| Formula | Symmetry | System | Theory | Remark | Electron effective mass [m_e] |
|---|---|---|---|---|---|
| In6Al3GaP10 | C2 | - | LDA | - | 0.09 |
| 1T-platinum(IV) sulfide | - | - | r²SCAN+D3(BJ)-ATM+SOC | - | 0.34 |
| PbCdSnS3 | P3m1, no. 156 | - | PBEsol+D3 | - | 0.25 |
| CdZn5Se4S2 | P31m, no. 157 | - | MGGAC | - | 0.20 |
| Ca2Li8AsP3 | Pm, no. 6 | - | r2SCAN | doubtful | 0.44 |
| LuSc3C2F4 | Cm | - | PBEsol | doubtful | 0.58 |
| SnZrBr6 | R-3, no. 148 | - | HISS | - | 0.55 |
| Re2SeTe3 | P-1 | sheet, 1 layer | rVV10 | - | 1.70 |
| PbCd3Se4 | I-42m, no. 121 | - | PBEsol | - | 0.57 |
| Mg4TeSeCl4 | C2/m, no. 12 | - | r²SCAN+D3(BJ) | - | 0.45 |
| Cs3Ag3P2 | R-3m, no. 166 | - | PBEsol+D3(BJ) | - | 0.45 |
| Ca5ZnO6 | C2/m, no. 12 | - | PBEsol+U | - | 0.39 |